DFT results

When tetragonal Ca2La4Sn2ON (I4/mmm, No. 139) is calculated with r2SCAN, the ΔHf is -1.4 eV/atom. When trigonal HfTi2S2Se4 (P3m1, No. 156) is calculated with r2SCAN (remark: doubtful: it includes the strain energy of another functional's geometry), the ΔHf is -1.5 eV/atom. When Ti2NbCu (Fm-3m) is calculated with optB86b-vdW, the ΔHf is 0.0 eV/atom. When monoclinic PtI2Br2 (P2/m, No. 10) is calculated with rVV10, the ΔHf is -0.5 eV/atom. When tetragonal BeMgSnSiP4 (I-4, No. 82) is calculated with r2SCAN, the ΔHf is -0.4 eV/atom. We ran PET-OMat-S (machine-learned potential) on orthorhombic Cd2AlAsN4 (Pmn2_1, No. 31) and found that its ΔHf is -0.1 eV/atom. When monoclinic Li2Tl2STe2Se (C2, No. 5) is calculated with optB88-vdW, the ΔHf is -0.6 eV/atom. When hexagonal Mg3ZnNi2In3 (P-62m, No. 189) is calculated with MACE-MPA-0 (machine-learned potential), the ΔHf is -0.1 eV/atom. When monoclinic RbBe2F5 (C2, No. 5) is calculated with optB88-vdW (remark: doubtful: it includes the strain energy of another functional's geometry), the ΔHf is -3.4 eV/atom. When rhombohedral BaCaBiSbO6 (R3, No. 146) is calculated with mBEEF, the ΔHf is -2.2 eV/atom. We ran LDA on trigonal SrRuIrSe6 (P312, No. 149) and found that its ΔHf is -0.5 eV/atom. We ran HSE06 on LaPdNiZn (R3m) and found that its ΔHf is -0.6 eV/atom. When monoclinic LaYTl2TeS3 (Pm, No. 6) is calculated with vdW-DF-cx (remark: doubtful: it includes the strain energy of another functional's geometry), the ΔHf is -1.5 eV/atom. We ran vdW-DF3-opt1 on trigonal TiHf2S4Se2 (P-3m1, No. 164) and found that its ΔHf is -1.5 eV/atom. When rhombohedral RuPt4 (R-3m, No. 166) is calculated with HSE06, the ΔHf is 0.0 eV/atom. When monoclinic Cs2CaCd2Se4 (C2/m, No. 12) is calculated with r2SCAN, the ΔHf is -1.4 eV/atom. When rhombohedral CaY2P (R-3m, No. 166) is calculated with HSE06 (remark: doubtful: it includes the strain energy of another functional's geometry), the ΔHf is -0.9 eV/atom. We ran r2SCAN+rVV10 on monoclinic Zn2PCl2 (C2/m, No. 12) (remark: doubtful: it includes the strain energy of another functional's geometry) and found that its ΔHf is -0.9 eV/atom. We ran r2SCAN+rVV10 on Mo4S3Se2Te3 (P3m1) and found that its ΔHf is -0.6 eV/atom. When TiSTe (P-6m2) is calculated with SevenNet-0 (machine-learned potential) (remark: doubtful: it includes the strain energy of another functional's geometry), the ΔHf is -1.0 eV/atom. When orthorhombic NbV2C (Cmcm, No. 63) is calculated with optB88-vdW, the ΔHf is -0.4 eV/atom. We ran PBEsol on Na2HgBr3Cl (Amm2) and found that its ΔHf is -1.2 eV/atom. We ran LAK on hexagonal La3CuAl3Si2 (P-62m, No. 189) and found that its ΔHf is -0.6 eV/atom. We ran MACE-MPA-0 (machine-learned potential) on rhombohedral Sr2AuO2I (R-3m, No. 166) and found that its ΔHf is -2.0 eV/atom. When tetragonal Fe6AlGe (P4/mmm, No. 123) is calculated with PBEsol, the ΔHf is -0.2 eV/atom. We ran N12 on orthorhombic Ti2WAl3 (Cmmm, No. 65) and found that its ΔHf is -0.3 eV/atom. We ran LDA on tetragonal CaGa2SiN4 (I-42m, No. 121) (remark: doubtful: it includes the strain energy of another functional's geometry) and found that its ΔHf is -1.0 eV/atom. When hexagonal Sc2Si (P6_3/mmc, No. 194) is calculated with LDA, the ΔHf is -0.7 eV/atom. We ran PBEsol on orthorhombic ZrTiW2N2 (Amm2, No. 38) and found that its ΔHf is -0.8 eV/atom. We ran HSE06 on orthorhombic Zr2V2C3Si (Imm2, No. 44) (remark: doubtful: it includes the strain energy of another functional's geometry) and found that its ΔHf is -0.3 eV/atom. When MgZn3Se3Te (Pmm2) is calculated with PET-OMAD-S (machine-learned potential), the ΔHf is -0.7 eV/atom. When orthorhombic CrP (Cmcm, No. 63) is calculated with PBEsol, the ΔHf is -0.4 eV/atom. In experiments on CrP (Pnma), the formation enthalpy is -0.5529 eV/atom (298 K, relative to red phosphorus).